WMoTe4 (Pmmn), sheet, 1 layer; LDA; valence band maximum below the vacuum level 5.10 eV
C4 Ge1 Sn5 (R3m), (11-20) face, film thickness 7.5 Å; r²SCAN; valence band maximum below the vacuum level 4.70 eV